Within collision theory for hard spheres 5 Å across, the gas-phase oxidative-addition pathway from Ru(C₆H₆) + SiH₂Cl₂ to RuH(SiHCl₂)(C₆H₆) (remark: not checked against measurements; no saddle was found, and the real rate may be far lower; needs a change of spin, so may be far slower; may be far slower at low pressure) is found to have a log10 of an upper bound on the rate constant in cm³ molecule⁻¹ s⁻¹ (100 °C, singlet path, high-pressure limit) of -9.6, a log10 of an upper bound on the rate constant in cm³ molecule⁻¹ s⁻¹ (200 °C, singlet path, high-pressure limit) of -9.5, a log10 of an upper bound on the rate constant in cm³ molecule⁻¹ s⁻¹ (300 °C, singlet path, high-pressure limit) of -9.5 and a log10 of an upper bound on the rate constant in cm³ molecule⁻¹ s⁻¹ (400 °C, singlet path, high-pressure limit) of -9.4.
the vapor-phase ligand metathesis of MoOCl₃ with AlI₃ giving MoOCl₂I and AlClI₂ was studied in collision theory for hard spheres 5 Å across (remark: not checked against measurements; no saddle was found, and the real rate may be far lower), where its log10 of an upper bound on the rate constant in cm³ molecule⁻¹ s⁻¹ (100 °C, high-pressure limit) equals -9.7, its log10 of an upper bound on the rate constant in cm³ molecule⁻¹ s⁻¹ (200 °C, high-pressure limit) equals -9.7, its log10 of an upper bound on the rate constant in cm³ molecule⁻¹ s⁻¹ (300 °C, high-pressure limit) equals -9.6 and its log10 of an upper bound on the rate constant in cm³ molecule⁻¹ s⁻¹ (400 °C, high-pressure limit) equals -9.6.
the vapor-phase ligand metathesis of MoI₄ with AlCl₃ giving MoClI₃ and AlCl₂I was studied in collision-limit rate theory on r2SCAN-D4//ωB97X-D3(BJ) (remark: not checked against measurements; no saddle was found, and the real rate may be far lower), where its log10 of an upper bound on the rate constant in cm³ molecule⁻¹ s⁻¹ (100 °C, high-pressure limit) equals -11.1, its log10 of an upper bound on the rate constant in cm³ molecule⁻¹ s⁻¹ (200 °C, high-pressure limit) equals -10.5, its log10 of an upper bound on the rate constant in cm³ molecule⁻¹ s⁻¹ (300 °C, high-pressure limit) equals -10.2 and its log10 of an upper bound on the rate constant in cm³ molecule⁻¹ s⁻¹ (400 °C, high-pressure limit) equals -10.0.
the vapor-phase ligand metathesis of AlH(CH₃)₂ with Zn(C₂H₅)₂ giving Al(C₂H₅)(CH₃)₂ and ZnH(C₂H₅) was studied in collision-limit rate theory on PBE0-D3(BJ)//ωB97X-D3(BJ) (remark: not checked against measurements; no saddle was found, and the real rate may be far lower), where its log10 of an upper bound on the rate constant in cm³ molecule⁻¹ s⁻¹ (100 °C, high-pressure limit) equals -9.5, its log10 of an upper bound on the rate constant in cm³ molecule⁻¹ s⁻¹ (200 °C, high-pressure limit) equals -9.4, its log10 of an upper bound on the rate constant in cm³ molecule⁻¹ s⁻¹ (300 °C, high-pressure limit) equals -9.4 and its log10 of an upper bound on the rate constant in cm³ molecule⁻¹ s⁻¹ (400 °C, high-pressure limit) equals -9.3.
the vapor-phase ligand metathesis of YCl₃ with AlH₃ giving YHCl₂ and AlH₂Cl was studied in collision-limit rate theory on r2SCAN-D4//ωB97X-D3(BJ) (remark: not checked against measurements; no saddle was found, and the real rate may be far lower; the pair may be trapped as a complex), where its log10 of an upper bound on the rate constant in cm³ molecule⁻¹ s⁻¹ (100 °C, high-pressure limit) equals -17.8, its log10 of an upper bound on the rate constant in cm³ molecule⁻¹ s⁻¹ (200 °C, high-pressure limit) equals -15.7, its log10 of an upper bound on the rate constant in cm³ molecule⁻¹ s⁻¹ (300 °C, high-pressure limit) equals -14.2 and its log10 of an upper bound on the rate constant in cm³ molecule⁻¹ s⁻¹ (400 °C, high-pressure limit) equals -13.2.
Within collision-limit rate theory on r2SCAN-D4//ωB97X-D3(BJ), the gas-phase ligand exchange AlH(CH3)2 + AlH(CH3)2 → AlH2(CH3) + Al(CH3)3 (remark: not checked against measurements; no saddle was found, and the real rate may be far lower; the pair may be trapped as a complex) is found to have a log10 of an upper bound on the rate constant in cm³ molecule⁻¹ s⁻¹ (100 °C, high-pressure limit) of -10.2, a log10 of an upper bound on the rate constant in cm³ molecule⁻¹ s⁻¹ (200 °C, high-pressure limit) of -10.2, a log10 of an upper bound on the rate constant in cm³ molecule⁻¹ s⁻¹ (300 °C, high-pressure limit) of -10.1 and a log10 of an upper bound on the rate constant in cm³ molecule⁻¹ s⁻¹ (400 °C, high-pressure limit) of -10.1.
Within collision-limit rate theory on PBE0-D3(BJ)//ωB97X-D3(BJ), the gas-phase ligand exchange Co(tmeda)Cl2 + BH3 → CoH(tmeda)Cl + BH2Cl (tmeda: tetramethylethylenediamine) (remark: not checked against measurements; no saddle was found, and the real rate may be far lower) is found to have a log10 of an upper bound on the rate constant in cm³ molecule⁻¹ s⁻¹ (100 °C, high-pressure limit) of -19.3, a log10 of an upper bound on the rate constant in cm³ molecule⁻¹ s⁻¹ (200 °C, high-pressure limit) of -16.8, a log10 of an upper bound on the rate constant in cm³ molecule⁻¹ s⁻¹ (300 °C, high-pressure limit) of -15.2 and a log10 of an upper bound on the rate constant in cm³ molecule⁻¹ s⁻¹ (400 °C, high-pressure limit) of -14.1.
the gas-phase ligand exchange MoBr4 + AlCl3 → MoBr3Cl + AlBrCl2 was studied in collision-limit rate theory on ωB97M-V//ωB97X-D3(BJ) (remark: not checked against measurements; no saddle was found, and the real rate may be far lower), where its log10 of an upper bound on the rate constant in cm³ molecule⁻¹ s⁻¹ (100 °C, high-pressure limit) equals -9.9, its log10 of an upper bound on the rate constant in cm³ molecule⁻¹ s⁻¹ (200 °C, high-pressure limit) equals -9.8, its log10 of an upper bound on the rate constant in cm³ molecule⁻¹ s⁻¹ (300 °C, high-pressure limit) equals -9.7 and its log10 of an upper bound on the rate constant in cm³ molecule⁻¹ s⁻¹ (400 °C, high-pressure limit) equals -9.6.
Within collision theory for hard spheres 5 Å across, the gas-phase reaction Ru(C2H5)Cp(CO)2 + Si(O)(OSiH3)3 → Ru(C2H4)Cp(CO)2 + Si(OH)(OSiH3)3 (second reactant: a molecular model of a non-bridging oxygen, which is an Si-O radical; surface modeled: silica) (remark: not checked against measurements; no saddle was found, and the real rate may be far lower) is found to have a log10 of an upper bound on the rate constant in cm³ molecule⁻¹ s⁻¹ (100 °C, high-pressure limit) of -9.7, a log10 of an upper bound on the rate constant in cm³ molecule⁻¹ s⁻¹ (200 °C, high-pressure limit) of -9.6, a log10 of an upper bound on the rate constant in cm³ molecule⁻¹ s⁻¹ (300 °C, high-pressure limit) of -9.6 and a log10 of an upper bound on the rate constant in cm³ molecule⁻¹ s⁻¹ (400 °C, high-pressure limit) of -9.5.
the metathesis reaction RhCl(CO)₂(g) + SiH₃N(CH₃)₂(g) → Rh(N(CH₃)₂)(CO)₂(g) + SiH₃Cl(g) was studied in collision-limit rate theory on PBE0-D3(BJ)//ωB97X-D3(BJ) (remark: not checked against measurements; no saddle was found, and the real rate may be far lower; the pair may be trapped as a complex), where its log10 of an upper bound on the rate constant in cm³ molecule⁻¹ s⁻¹ (100 °C, high-pressure limit) equals -13.6, its log10 of an upper bound on the rate constant in cm³ molecule⁻¹ s⁻¹ (200 °C, high-pressure limit) equals -13.0, its log10 of an upper bound on the rate constant in cm³ molecule⁻¹ s⁻¹ (300 °C, high-pressure limit) equals -12.6 and its log10 of an upper bound on the rate constant in cm³ molecule⁻¹ s⁻¹ (400 °C, high-pressure limit) equals -12.3.
the gas-phase reaction Al(CH3CH(CH3)O)(CH3)2 + Si(OH)(OSiH3)3 → Al(CH3)2(OH) + Si(OSiH3)3(OCH(CH3)2) (second reactant: a molecular model of a lone silanol; surface modeled: silica) was studied in collision-limit rate theory on PW6B95-D3(BJ)//ωB97X-D3(BJ) (remark: not checked against measurements; no saddle was found, and the real rate may be far lower), where its log10 of an upper bound on the rate constant in cm³ molecule⁻¹ s⁻¹ (100 °C, high-pressure limit) equals -9.9, its log10 of an upper bound on the rate constant in cm³ molecule⁻¹ s⁻¹ (200 °C, high-pressure limit) equals -10.0, its log10 of an upper bound on the rate constant in cm³ molecule⁻¹ s⁻¹ (300 °C, high-pressure limit) equals -10.0 and its log10 of an upper bound on the rate constant in cm³ molecule⁻¹ s⁻¹ (400 °C, high-pressure limit) equals -10.1.
the gas-phase ligand exchange RhH(CO)4 + AlCl3 → RhCl(CO)4 + AlHCl2 was studied in collision-limit rate theory on r2SCAN-D4//ωB97X-D3(BJ) (remark: not checked against measurements; no saddle was found, and the real rate may be far lower), where its log10 of an upper bound on the rate constant in cm³ molecule⁻¹ s⁻¹ (100 °C, high-pressure limit) equals -29.9, its log10 of an upper bound on the rate constant in cm³ molecule⁻¹ s⁻¹ (200 °C, high-pressure limit) equals -25.5, its log10 of an upper bound on the rate constant in cm³ molecule⁻¹ s⁻¹ (300 °C, high-pressure limit) equals -22.6 and its log10 of an upper bound on the rate constant in cm³ molecule⁻¹ s⁻¹ (400 °C, high-pressure limit) equals -20.5.
the gas-phase reaction Si(OCH3)3(CH2CH2CH3) + Si(O)(OSiH3)3 → Si(OCH2)(OCH3)2(CH2CH2CH3) + Si(OH)(OSiH3)3 (second reactant: a molecular model of a non-bridging oxygen, which is an Si-O radical; surface modeled: silica) was studied in collision theory for hard spheres 5 Å across (remark: not checked against measurements; no saddle was found, and the real rate may be far lower), where its log10 of an upper bound on the rate constant in cm³ molecule⁻¹ s⁻¹ (100 °C, high-pressure limit) equals -9.6, its log10 of an upper bound on the rate constant in cm³ molecule⁻¹ s⁻¹ (200 °C, high-pressure limit) equals -9.6, its log10 of an upper bound on the rate constant in cm³ molecule⁻¹ s⁻¹ (300 °C, high-pressure limit) equals -9.5 and its log10 of an upper bound on the rate constant in cm³ molecule⁻¹ s⁻¹ (400 °C, high-pressure limit) equals -9.5.
Within collision-limit rate theory on ωB97M-V//ωB97X-D3(BJ), the gas-phase oxidative addition Co(CO)3 + SiH2Cl2 → CoH(SiHCl2)(CO)3 (remark: this method missed its lab check on rates; no saddle was found, and the real rate may be far lower; may be far slower at low pressure; a second search found a slower path, over a saddle; the bond is only partly broken in the product) is found to have a log10 of an upper bound on the rate constant in cm³ molecule⁻¹ s⁻¹ (100 °C, high-pressure limit) of -9.5, a log10 of an upper bound on the rate constant in cm³ molecule⁻¹ s⁻¹ (200 °C, high-pressure limit) of -9.5, a log10 of an upper bound on the rate constant in cm³ molecule⁻¹ s⁻¹ (300 °C, high-pressure limit) of -9.6 and a log10 of an upper bound on the rate constant in cm³ molecule⁻¹ s⁻¹ (400 °C, high-pressure limit) of -9.8.
Within collision-limit rate theory on CCSD(T)//ωB97X-D3(BJ), the vapor-phase ligand metathesis of ScBr₃ with Si₂H₆ giving ScHBr₂ and SiH₃SiH₂Br (remark: not checked against measurements; no saddle was found, and the real rate may be far lower) is found to have a log10 of an upper bound on the rate constant in cm³ molecule⁻¹ s⁻¹ (100 °C, high-pressure limit) of -28.1, a log10 of an upper bound on the rate constant in cm³ molecule⁻¹ s⁻¹ (200 °C, high-pressure limit) of -23.8, a log10 of an upper bound on the rate constant in cm³ molecule⁻¹ s⁻¹ (300 °C, high-pressure limit) of -20.9 and a log10 of an upper bound on the rate constant in cm³ molecule⁻¹ s⁻¹ (400 °C, high-pressure limit) of -18.9.
Within collision theory for hard spheres 5 Å across, the gas-phase oxidative addition Rh(EtCp) + HCl → RhH(EtCp)Cl (remark: not checked against measurements; no saddle was found, and the real rate may be far lower; one step's saddle wasn't found in DFT; needs a change of spin, so may be far slower; may be far slower at low pressure) is found to have a log10 of an upper bound on the rate constant in cm³ molecule⁻¹ s⁻¹ (100 °C, singlet path, high-pressure limit) of -9.4, a log10 of an upper bound on the rate constant in cm³ molecule⁻¹ s⁻¹ (200 °C, singlet path, high-pressure limit) of -9.3, a log10 of an upper bound on the rate constant in cm³ molecule⁻¹ s⁻¹ (300 °C, singlet path, high-pressure limit) of -9.3 and a log10 of an upper bound on the rate constant in cm³ molecule⁻¹ s⁻¹ (400 °C, singlet path, high-pressure limit) of -9.3.
Within collision-limit rate theory on PW6B95-D3(BJ)//ωB97X-D3(BJ), the gas-phase proton-transfer reaction WOF₄ + HCOOH → WO(HCOO)F₃ + HF (remark: the same calculation in ωB97M-V missed its lab check on rates; no saddle was found, and the real rate may be far lower) is found to have a log10 of an upper bound on the rate constant in cm³ molecule⁻¹ s⁻¹ (100 °C, high-pressure limit) of -12.9, a log10 of an upper bound on the rate constant in cm³ molecule⁻¹ s⁻¹ (200 °C, high-pressure limit) of -12.3, a log10 of an upper bound on the rate constant in cm³ molecule⁻¹ s⁻¹ (300 °C, high-pressure limit) of -11.9 and a log10 of an upper bound on the rate constant in cm³ molecule⁻¹ s⁻¹ (400 °C, high-pressure limit) of -11.6.
the vapor-phase ligand metathesis of AlF₃ with Al(C₂H₅)₃ giving Al(C₂H₅)F₂ and Al(C₂H₅)₂F was studied in collision theory for hard spheres 5 Å across (remark: not checked against measurements; no saddle was found, and the real rate may be far lower; the pair may be trapped as a complex), where its log10 of an upper bound on the rate constant in cm³ molecule⁻¹ s⁻¹ (100 °C, high-pressure limit) equals -9.5, its log10 of an upper bound on the rate constant in cm³ molecule⁻¹ s⁻¹ (200 °C, high-pressure limit) equals -9.4, its log10 of an upper bound on the rate constant in cm³ molecule⁻¹ s⁻¹ (300 °C, high-pressure limit) equals -9.4 and its log10 of an upper bound on the rate constant in cm³ molecule⁻¹ s⁻¹ (400 °C, high-pressure limit) equals -9.4.
the vapor-phase ligand metathesis of Ta(CH₃O)₅ with BH₃ giving TaH(CH₃O)₄ and BH₂OCH₃ was studied in collision theory for hard spheres 5 Å across (remark: not checked against measurements; no saddle was found, and the real rate may be far lower), where its log10 of an upper bound on the rate constant in cm³ molecule⁻¹ s⁻¹ (100 °C, high-pressure limit) equals -9.2, its log10 of an upper bound on the rate constant in cm³ molecule⁻¹ s⁻¹ (200 °C, high-pressure limit) equals -9.2, its log10 of an upper bound on the rate constant in cm³ molecule⁻¹ s⁻¹ (300 °C, high-pressure limit) equals -9.1 and its log10 of an upper bound on the rate constant in cm³ molecule⁻¹ s⁻¹ (400 °C, high-pressure limit) equals -9.1.
the gas-phase oxidative addition Rh(C2H4)Cp + SiH4 → RhH(C2H4)(SiH3)Cp was studied in collision theory for hard spheres 5 Å across (remark: not checked against measurements; no saddle was found, and the real rate may be far lower; may be far slower at low pressure), where its log10 of an upper bound on the rate constant in cm³ molecule⁻¹ s⁻¹ (100 °C, high-pressure limit) equals -9.4, its log10 of an upper bound on the rate constant in cm³ molecule⁻¹ s⁻¹ (200 °C, high-pressure limit) equals -9.3, its log10 of an upper bound on the rate constant in cm³ molecule⁻¹ s⁻¹ (300 °C, high-pressure limit) equals -9.3 and its log10 of an upper bound on the rate constant in cm³ molecule⁻¹ s⁻¹ (400 °C, high-pressure limit) equals -9.2.
the formation of BBr₂SiH₂Br from BBr₃ and SiH₂ via gas-phase insertion was studied in collision theory for hard spheres 5 Å across (remark: not checked against measurements; no saddle was found, and the real rate may be far lower; may be far slower at low pressure), where its log10 of an upper bound on the rate constant in cm³ molecule⁻¹ s⁻¹ (100 °C, high-pressure limit) equals -9.4, its log10 of an upper bound on the rate constant in cm³ molecule⁻¹ s⁻¹ (200 °C, high-pressure limit) equals -9.3, its log10 of an upper bound on the rate constant in cm³ molecule⁻¹ s⁻¹ (300 °C, high-pressure limit) equals -9.3 and its log10 of an upper bound on the rate constant in cm³ molecule⁻¹ s⁻¹ (400 °C, high-pressure limit) equals -9.2.
Within collision theory for hard spheres 5 Å across, the oxidative addition of HI to Ir(acac)(CO) to form IrH(acac)I(CO) in the gas phase (acac: acetylacetonate) (remark: not checked against measurements; no saddle was found, and the real rate may be far lower; may be far slower at low pressure) is found to have a log10 of an upper bound on the rate constant in cm³ molecule⁻¹ s⁻¹ (100 °C, high-pressure limit) of -9.6, a log10 of an upper bound on the rate constant in cm³ molecule⁻¹ s⁻¹ (200 °C, high-pressure limit) of -9.6, a log10 of an upper bound on the rate constant in cm³ molecule⁻¹ s⁻¹ (300 °C, high-pressure limit) of -9.5 and a log10 of an upper bound on the rate constant in cm³ molecule⁻¹ s⁻¹ (400 °C, high-pressure limit) of -9.5.
the gas-phase proton-transfer reaction GaF₃ + CH₃OH → Ga(CH₃O)F₂ + HF was studied in collision-limit rate theory on PW6B95-D3(BJ)//ωB97X-D3(BJ) (remark: the same calculation in ωB97M-V missed its lab check on rates; no saddle was found, and the real rate may be far lower; the pair may be trapped as a complex), where its log10 of an upper bound on the rate constant in cm³ molecule⁻¹ s⁻¹ (100 °C, high-pressure limit) equals -11.9, its log10 of an upper bound on the rate constant in cm³ molecule⁻¹ s⁻¹ (200 °C, high-pressure limit) equals -11.3, its log10 of an upper bound on the rate constant in cm³ molecule⁻¹ s⁻¹ (300 °C, high-pressure limit) equals -10.9 and its log10 of an upper bound on the rate constant in cm³ molecule⁻¹ s⁻¹ (400 °C, high-pressure limit) equals -10.7.
Within collision-limit rate theory on PBE0-D3(BJ)//ωB97X-D3(BJ), gas-phase ligand exchange between Ni(CH2CHCH2)Cp and AlH(CH₃)₂ to form NiHCp and Al(CH₂CHCH₂)(CH₃)₂ (remark: not checked against measurements; no saddle was found, and the real rate may be far lower; needs a change of spin, so may be far slower) is found to have a log10 of an upper bound on the rate constant in cm³ molecule⁻¹ s⁻¹ (100 °C, triplet path, high-pressure limit) of -17.9, a log10 of an upper bound on the rate constant in cm³ molecule⁻¹ s⁻¹ (200 °C, triplet path, high-pressure limit) of -15.7, a log10 of an upper bound on the rate constant in cm³ molecule⁻¹ s⁻¹ (300 °C, triplet path, high-pressure limit) of -14.2 and a log10 of an upper bound on the rate constant in cm³ molecule⁻¹ s⁻¹ (400 °C, triplet path, high-pressure limit) of -13.1.
Within collision-limit rate theory on ωB97M-V//ωB97X-D3(BJ), the protolytic cleavage of a ligand from AlCl₃ by HN(CH₃)₂ yielding Al(N(CH₃)₂)Cl₂ and HCl in the gas phase (remark: this method missed its lab check on rates; no saddle was found, and the real rate may be far lower; the pair may be trapped as a complex) is found to have a log10 of an upper bound on the rate constant in cm³ molecule⁻¹ s⁻¹ (100 °C, high-pressure limit) of -17.5, a log10 of an upper bound on the rate constant in cm³ molecule⁻¹ s⁻¹ (200 °C, high-pressure limit) of -15.9, a log10 of an upper bound on the rate constant in cm³ molecule⁻¹ s⁻¹ (300 °C, high-pressure limit) of -14.9 and a log10 of an upper bound on the rate constant in cm³ molecule⁻¹ s⁻¹ (400 °C, high-pressure limit) of -14.2.
Within collision-limit rate theory on r2SCAN-D4//ωB97X-D3(BJ), the gas-phase ligand exchange Ni(CH2CHCH2)Cp + Al(CH3)3 → Ni(CH3)Cp + Al(CH2CHCH2)(CH3)2 (remark: not checked against measurements; no saddle was found, and the real rate may be far lower; needs a change of spin, so may be far slower) is found to have a log10 of an upper bound on the rate constant in cm³ molecule⁻¹ s⁻¹ (100 °C, triplet path, high-pressure limit) of -26.4, a log10 of an upper bound on the rate constant in cm³ molecule⁻¹ s⁻¹ (200 °C, triplet path, high-pressure limit) of -22.3, a log10 of an upper bound on the rate constant in cm³ molecule⁻¹ s⁻¹ (300 °C, triplet path, high-pressure limit) of -19.6 and a log10 of an upper bound on the rate constant in cm³ molecule⁻¹ s⁻¹ (400 °C, triplet path, high-pressure limit) of -17.7.
the gas-phase reaction in which the acetylacetonate complex Ir(acac)(CO) oxidatively adds SiH₄ to afford IrH(SiH₃)(acac)(CO) (acac: acetylacetonate) was studied in collision theory for hard spheres 5 Å across (remark: not checked against measurements; no saddle was found, and the real rate may be far lower; may be far slower at low pressure), where its log10 of an upper bound on the rate constant in cm³ molecule⁻¹ s⁻¹ (100 °C, high-pressure limit) equals -9.4, its log10 of an upper bound on the rate constant in cm³ molecule⁻¹ s⁻¹ (200 °C, high-pressure limit) equals -9.3, its log10 of an upper bound on the rate constant in cm³ molecule⁻¹ s⁻¹ (300 °C, high-pressure limit) equals -9.3 and its log10 of an upper bound on the rate constant in cm³ molecule⁻¹ s⁻¹ (400 °C, high-pressure limit) equals -9.3.
Within collision-limit rate theory on r2SCAN-D4//ωB97X-D3(BJ), the gas-phase ligand exchange Sc(MeCp)3 + AlH3 → ScH(MeCp)2 + AlH2(MeCp) (remark: not checked against measurements; no saddle was found, and the real rate may be far lower; the pair may be trapped as a complex) is found to have a log10 of an upper bound on the rate constant in cm³ molecule⁻¹ s⁻¹ (100 °C, high-pressure limit) of -9.6, a log10 of an upper bound on the rate constant in cm³ molecule⁻¹ s⁻¹ (200 °C, high-pressure limit) of -9.4, a log10 of an upper bound on the rate constant in cm³ molecule⁻¹ s⁻¹ (300 °C, high-pressure limit) of -9.3 and a log10 of an upper bound on the rate constant in cm³ molecule⁻¹ s⁻¹ (400 °C, high-pressure limit) of -9.3.
Within collision theory for hard spheres 5 Å across, the homogeneous gas reaction MoCl₅ + SiH₃ → MoCl₄ + SiH₃Cl (abstraction route) (remark: not checked against measurements; no saddle was found, and the real rate may be far lower) is found to have a log10 of an upper bound on the rate constant in cm³ molecule⁻¹ s⁻¹ (100 °C, high-pressure limit) of -9.4, a log10 of an upper bound on the rate constant in cm³ molecule⁻¹ s⁻¹ (200 °C, high-pressure limit) of -9.3, a log10 of an upper bound on the rate constant in cm³ molecule⁻¹ s⁻¹ (300 °C, high-pressure limit) of -9.3 and a log10 of an upper bound on the rate constant in cm³ molecule⁻¹ s⁻¹ (400 °C, high-pressure limit) of -9.3.
the homogeneous gas reaction NbCl₅ + SiH₃ → NbCl₄ + SiH₃Cl (abstraction route) was studied in collision theory for hard spheres 5 Å across (remark: not checked against measurements; no saddle was found, and the real rate may be far lower; one step's saddle wasn't found in DFT), where its log10 of an upper bound on the rate constant in cm³ molecule⁻¹ s⁻¹ (100 °C, high-pressure limit) equals -9.4, its log10 of an upper bound on the rate constant in cm³ molecule⁻¹ s⁻¹ (200 °C, high-pressure limit) equals -9.3, its log10 of an upper bound on the rate constant in cm³ molecule⁻¹ s⁻¹ (300 °C, high-pressure limit) equals -9.3 and its log10 of an upper bound on the rate constant in cm³ molecule⁻¹ s⁻¹ (400 °C, high-pressure limit) equals -9.3.
Within collision-limit rate theory on PW6B95-D3(BJ)//ωB97X-D3(BJ), the homogeneous gas reaction MoO₂I₂ + SiH₃ → MoO₂I + SiH₃I (abstraction route) (remark: not checked against measurements; no saddle was found, and the real rate may be far lower) is found to have a log10 of an upper bound on the rate constant in cm³ molecule⁻¹ s⁻¹ (100 °C, high-pressure limit) of -9.4, a log10 of an upper bound on the rate constant in cm³ molecule⁻¹ s⁻¹ (200 °C, high-pressure limit) of -9.3, a log10 of an upper bound on the rate constant in cm³ molecule⁻¹ s⁻¹ (300 °C, high-pressure limit) of -9.3 and a log10 of an upper bound on the rate constant in cm³ molecule⁻¹ s⁻¹ (400 °C, high-pressure limit) of -9.3.
Within collision-limit rate theory on ωB97M-V//ωB97X-D3(BJ), the vapor-phase ligand metathesis of HfCl₄ with AlH(CH₃)₂ giving HfHCl₃ and Al(CH₃)₂Cl (remark: not checked against measurements; no saddle was found, and the real rate may be far lower) is found to have a log10 of an upper bound on the rate constant in cm³ molecule⁻¹ s⁻¹ (100 °C, high-pressure limit) of -12.0, a log10 of an upper bound on the rate constant in cm³ molecule⁻¹ s⁻¹ (200 °C, high-pressure limit) of -11.3, a log10 of an upper bound on the rate constant in cm³ molecule⁻¹ s⁻¹ (300 °C, high-pressure limit) of -10.8 and a log10 of an upper bound on the rate constant in cm³ molecule⁻¹ s⁻¹ (400 °C, high-pressure limit) of -10.4.